First-principles data

formula  symmetry  theory  remark  formation energy per atom [eV per atom]
Sr2CaP2O8  #166  r2SCAN+D4  doubtful: it includes the strain energy of another functional's geometry  -3.23